First-principles data

With r2SCAN, we obtain for Ta5Re3Ni4 in No. 123 a volume of 14.6 A^3/atom.
With r2SCAN+rVV10, we obtain for chalcopyrite MgSiAs2 in No. 122 a volume of 23.2 A^3/atom.